According to transition-state theory on rev-vdW-DF2//r²SCAN+rVV10, HfI4 adsorbed on a full inhibitor layer of aniline (bound by aniline → C6H6N* + ½ H2; 1.9 per nm²), less one molecule per cell, on bare Ru(0001) surface (slab cell with a surface area of 1.57 nm²) (remark: not checked against measurements; with estimated vibrations) has a Arrhenius activation energy of molecular desorption (250 °C) of 4.56 eV, a log10 of the rate constant of molecular desorption in s⁻¹ (150 °C) of -35.8, a log10 of the rate constant of molecular desorption in s⁻¹ (250 °C) of -25.4 and a log10 of the rate constant of molecular desorption in s⁻¹ (350 °C) of -18.3.